Simulation summary

Task: estimate the PBEsol ΔSCF on r2SCAN+rVV10 geometries result for a Si atom (bonded to O and 3 C) of intact adsorbed SiMe3(OH) on (-111)-oriented monoclinic HfO₂ after surface hydroxylation (2.3 × 10¹⁴ terminal and 2.3 × 10¹⁴ bridging OH groups/cm²) (adsorption density 0.76 nm⁻²) (remark: its lab check passed, but had no case like this).
Answer: Si 2p3/2 binding energy (referenced to the vacuum level of the adsorbate-free surface, calibrated to one measured line) 106.13 eV

Task: estimate the HSE06 ΔSCF on r2SCAN+rVV10 geometries result for a Si atom (in H8NSi3; bonded to 2 H and N, and to N of the surface) of the adsorbed product of the step N-H* + SiH3(NSi2H6) → N-SiH2(NSi2H6)* + H2 on (0001) surface of β-Si₃N₄ with NH₂ and NH coverages of 6.0 and 6.0 nm⁻² (adsorption density 0.67 nm⁻²) (remark: its lab check passed, but had no case like this; the product may have lower forms).
Answer: Si 2p3/2 binding energy (referenced to the vacuum level of the adsorbate-free surface, calibrated to one measured line) 105.39 eV and ΔBE(Si 2p3/2) vs. the substrate peak 0.72 eV

Task: estimate the HSE06 ΔSCF on r2SCAN+rVV10 geometries result for a surface Si atom (bonded to 3 O, and to C of the adsorbate; 2.3 Å below the adsorbate-free surface's top heavy atom) beside reacted GaMe3 (split into C2H6ClGa (with Cl from the slab, with no bond to the surface) and CH3 (on Si)) on α-cristobalite SiO₂(101) surface with 4.9 Cl atoms per nm² (adsorption density 0.61 nm⁻²) (remark: its lab check passed, but had no case like this; other products may be lower).
Answer: Si 2p3/2 binding energy (referenced to the vacuum level of the adsorbate-free surface, calibrated to one measured line) 108.20 eV and ΔBE(Si 2p3/2) vs. the substrate peak -0.87 eV

Q: What does PBEsol ΔSCF on r2SCAN+rVV10 geometries give for a surface Si atom (bonded to 3 Co and 2 Si, and to Cl and W of the adsorbate; 0.1 Å above the adsorbate-free surface's top heavy atom) beside reacted WOCl4 (split into Cl2OW (on Co and Si), Cl (on Si) and Cl (on Co and Si)) on clean CoSi₂(111) surface with Si–Co–Si trilayer termination (adsorption density 0.91 nm⁻²) (remark: its lab check passed, but had no case like this; other products may be lower)?
A: The binding energy of the Si 2p3/2 photoemission line (zero at the Fermi level, calibrated using one measured line) is 99.75 eV and the ΔBE(Si 2p3/2) vs. the substrate peak is 0.18 eV.